Simulation summary

formula & symmetry & system & theory & remark & result \\
\hline
PtSeTe & No. 12 & (010) face, 9.9-Å-thick slab & DFT-PBEsol & - & nearest-neighbor distance averaged over all atoms 2.497 Å; extent of the slab's atomic coordinates along the surface normal 7.770 Å; separation of the closest pair of atoms 2.412 Å \\
CoCu & R-3m & (10-11) surface, 8.5 Å film & DFT-r2SCAN & - & nearest-neighbor distance averaged over all atoms 2.430 Å; extent of the slab's atomic coordinates along the surface normal 7.910 Å; separation of the closest pair of atoms 2.389 Å \\
TiMnO4 & I-4m2 & (100) surface, 5.6 Å film & DFT-r2SCAN & - & nearest-neighbor distance averaged over all atoms 1.824 Å; extent of the slab's atomic coordinates along the surface normal 4.616 Å; separation of the closest pair of atoms 1.755 Å \\
Y$_2$Ba$_3$O$_6$ & No. 139 & (101) face, 12.8-Å-thick slab & DFT-r2SCAN & - & nearest-neighbor distance averaged over all atoms 2.279 Å; extent of the slab's atomic coordinates along the surface normal 12.16 Å; separation of the closest pair of atoms 2.102 Å \\
TiRu2Ni3Al4 & P4mm & (110) surface, 8.4 Å film & DFT-r2SCAN & - & nearest-neighbor distance averaged over all atoms 2.470 Å; extent of the slab's atomic coordinates along the surface normal 6.640 Å; separation of the closest pair of atoms 2.360 Å \\
NiCo$_4$ & - & thin (110)-oriented layer, ~8 Å thick ({210} of the parent cubic lattice), outermost Co replaced by Ru & DFT-PBEsol & - & nearest-neighbor distance averaged over all atoms 2.424 Å; vertical height h between the lowest and highest atoms 6.991 Å; nearest-neighbour distance from a substitution site to the rest of the slab 2.414 Å \\
La3RhPt2In3 & P-62m & (10-10) surface, 6.6 Å film & DFT-r2SCAN & - & nearest-neighbor distance averaged over all atoms 2.857 Å; extent of the slab's atomic coordinates along the surface normal 5.128 Å; separation of the closest pair of atoms 2.678 Å \\
Pd$_2$Mo & No. 63 & (100) face, 8.2-Å-thick slab & DFT-r2SCAN & - & nearest-neighbor distance averaged over all atoms 2.711 Å; extent of the slab's atomic coordinates along the surface normal 6.842 Å; separation of the closest pair of atoms 2.698 Å \\
AuGaS2 & R-3m & (11-20) surface, 5.4 Å film & DFT-HSE06 & doubtful: the cell's symmetry or starting geometry may have kept it from a lower structure & nearest-neighbor distance averaged over all atoms 2.298 Å; extent of the slab's atomic coordinates along the surface normal 3.842 Å; separation of the closest pair of atoms 2.244 Å \\
PtFe$_3$ & No. 194 & (0001) face, 10.6-Å-thick slab & DFT-r2SCAN & - & nearest-neighbor distance averaged over all atoms 2.599 Å; extent of the slab's atomic coordinates along the surface normal 8.856 Å; separation of the closest pair of atoms 2.576 Å \\
SnZrHf$_2$S$_8$ & No. 6 & 2D sheet, 2 layers thick & r2SCAN+D3(BJ) & - & nearest-neighbor distance averaged over all atoms 2.536 Å; vertical height h between the lowest and highest atoms 8.977 Å; mean interlayer distance 5.938 Å \\
IrSc$_2$Mg & No. 225 & (110) face, 4.7-Å-thick slab & DFT-r2SCAN & - & nearest-neighbor distance averaged over all atoms 2.676 Å; extent of the slab's atomic coordinates along the surface normal 2.749 Å; separation of the closest pair of atoms 2.575 Å \\
Al$_4$Cu$_5$Ni & No. 8 & (010) face, 6.1-Å-thick slab & DFT-r2SCAN & - & nearest-neighbor distance averaged over all atoms 2.419 Å; extent of the slab's atomic coordinates along the surface normal 4.341 Å; separation of the closest pair of atoms 2.341 Å \\
Zn$_3$Pd & No. 139 & (100) face, 3.8-Å-thick slab & DFT-PBEsol & - & nearest-neighbor distance averaged over all atoms 2.547 Å; extent of the slab's atomic coordinates along the surface normal 3.227 Å; separation of the closest pair of atoms 2.522 Å \\
CoRuZrHf & No. 216 & (110) face, 9.0-Å-thick slab & DFT-r2SCAN & - & nearest-neighbor distance averaged over all atoms 2.690 Å; extent of the slab's atomic coordinates along the surface normal 6.978 Å; separation of the closest pair of atoms 2.614 Å \\
Zn$_2$CuRh$_3$ & - & thin (010)-oriented layer, ~13 Å thick ({110} of the parent cubic lattice), outermost Cu replaced by Ag & DFT-PBEsol & - & nearest-neighbor distance averaged over all atoms 2.565 Å; vertical height h between the lowest and highest atoms 11.46 Å; nearest-neighbour distance from a substitution site to the rest of the slab 2.703 Å \\